Calculated properties

formula; space group; system; functional; remark; result; measured
LaPtSbO6; P-31c; -; BEEF-vdW; -; formation energy -1.83 eV/atom; -
PtNi3V6; Amm2; -; vdW-DF-cx; -; density of states within about 0.2 eV of the Fermi level 0.986 states/eV per atom; -
C9H11ClN2O; P-1; at 0.5 GPa; optB88-vdW; doubtful; hole mass (harmonic mean over directions) 1.853 m_e; -
Ba2CaMnO6; Fm-3m; -; PBEsol; -; formation energy -2.39 eV/atom; -
Ni3Pt2CoFe6; P4mm; -; vdW-DF2; -; magnetic moment 1.63 μB/atom; -
AgCu2In5; Cm; -; HSE12; doubtful: the k-mesh, or the interpolation on it, may be too coarse; density of states within about 0.2 eV of the Fermi level 0.275 states/eV per atom; -
BiHgSrNa; F-43m; -1.5% biaxial strain in the (001) plane; HSE06; -; "density 7.100 g/cm³; mean distance to the nearest neighbour 3.406 Å; shortest distance from Hg to its first shell of neighbours 3.406 Å; longest distance from Hg to its first shell of neighbours 3.406 Å; strain normal to the (001) plane 0.824 %"; -
LaSeH; P-6m2; -; WC; -; "hole mass (harmonic mean over directions) 0.377 m_e; shear modulus (Hill average) 52.16 GPa; Young's modulus (Hill average) 128.4 GPa; elastic constant C11 151.8 GPa; elastic constant C12 51.97 GPa"; -
AlFe4U; F-43m; -; rMS-RPBEl; doubtful; magnetic moment 0.97 μB/atom; -
ReTa2S4Se2; P3m1; -; BEEF-vdW; doubtful: the cell isn't fully relaxed; magnetic moment 0.00 μB/atom; -
GaBiAg2S4; I-42m; -; GW (G0W0@r2SCAN); -; calculated smallest direct gap 1.792 eV; -
Ru3Ir3W2; P-3m1; on the lattice of Nb2Ir3Ru3; vdW-DF-C09; -; density of states within about 0.4 eV of the Fermi level 0.615 states/eV per atom; -
CoIn2TiO6; R3; +2.25% biaxial strain in the (0001) plane; HSE12s; -; largest spin moment on one atom 2.762 μB; -
Bi4Ga4CdSe; R3m; -; r²SCAN; -; formation energy -0.16 eV/atom; -
TaLuSe4; P2/c; +1.8% shear strain between [001] and [010]; PET-OMat-S (machine-learned potential); -; "energy relative to the unstrained cell 0.484 meV/atom; shear stress 0.360 GPa"; -
Sc2NiAlO6; R3; -; v2-sregTM; -; "density of states within about 0.2 eV of the Fermi level 0.412 states/eV per atom; spin polarisation near the Fermi level 100 %; largest spin moment on one atom 0.897 μB"; -
WPbSSe3; Pm; -; rVV10; -; volume 25.8 Å³/atom; -
Na2BiFeO4; P2/m; -; MS-B86bl; -; largest spin moment on one atom 3.993 μB; -
Mo4VS4Se6; P3m1; -; rev-vdW-DF2; -; "density 6.011 g/cm³; mean distance to the nearest neighbour 2.481 Å; lattice constant a 3.240 Å; lattice constant c 31.50 Å; mean distance from the Mo site to its 6 nearest neighbours 2.524 Å"; -
ordered Cd0.2Zn0.8S0.2Se0.8; I-4m2; -; Stillinger-Weber (force field); without LO-TO splitting; highest zone-center phonon 426 cm-1; -
β-MoGe2; -; -2.4% biaxial strain in the (100) plane; r²SCAN; -; calculated band gap 0.00 eV; unstrained MoGe2 (phase not stated): band gap 0 eV (metallic, no gap)
Ga4Cu3PdBa2; P-4m2; -; r2SCAN+SOC; -; formation energy -0.36 eV/atom; -
Ni9Co2Fe; P4/mmm; -; r²SCAN; -; formation energy -0.03 eV/atom; -
Ru2BC; P-6m2; -; SevenNet-l3i5 (machine-learned potential); -; formation energy 0.10 eV/atom; -